First-principles data

β-silicon nitride, Ag interstitial defect, total spin moment of 0 μB in the -1 charge state and 1 μB in the -2 charge state by DFT (r2SCAN) (remark: one charge is never the lowest (negative U); such energies were too low in their lab check) → vertical photoionisation energy for electron release from charge state -2 1.77 eV, vertical emission energy for radiative capture of a hole by the defect in charge state -2 3.22 eV
monoclinic hafnium oxide (space group P2_1/c), Ag incorporated on the Hf sublattice, total spin moment of 1 μB in the 0 charge state and 0 μB in the -1 charge state by hybrid DFT (HSE06) (remark: one charge is never the lowest (negative U); the host also self-traps holes; such energies were too low in their lab check) → vertical photoionisation energy for hole release from charge state 0 2.57 eV
beta-gallium oxide (space group C2/m), interstitial Ga, total spin moment of 0 μB in the +3 charge state and 1 μB in the +2 charge state by HISS (remark: one charge is never the lowest (negative U); such values missed their lab check) → vertical photoionisation energy for electron release from charge state +2 2.81 eV
cubic gallium arsenide, Ir interstitial defect, total spin moment of 1 μB in the 0 charge state and 0 μB in the -1 charge state by hybrid DFT (HSE06) (remark: such energies were too low in their lab check) → vertical photoionisation energy for electron release from charge state -1 0.49 eV, vertical emission energy for radiative capture of a hole by the defect in charge state -1 0.86 eV, vertical photoionisation energy for hole release from charge state 0 1.33 eV
IGZO (InGaZnO4) (space group P2/m), Al incorporated on the Ga sublattice adjacent to an O vacancy, ordered cation arrangement, at the O site with 1 Ga and 3 In nearest neighbours, mean distance 2.15 Å, net magnetization 1 μB in charge state +1 and 0 μB in charge state 0, metastable structure in charge state 0 by DD-r2SCAN (remark: one charge is never the lowest (negative U); the pair isn't bound at some charges; such values missed their lab check) → vertical photoionisation energy for electron release from charge state 0 1.63 eV, vertical emission energy for radiative capture of a hole by the defect in charge state 0 2.45 eV
α-quartz silica (space group P3_221), P incorporated on the Si sublattice adjacent to an O vacancy, net spin moment: 0 μB for charge +1, 1 μB for charge 0, metastable defect configuration for charge 0 by hybrid DFT (HSE06) (remark: such energies were too low in their lab check) → vertical photoionisation energy for electron release from charge state 0 4.40 eV, vertical emission energy for radiative capture of a hole by the defect in charge state 0 3.43 eV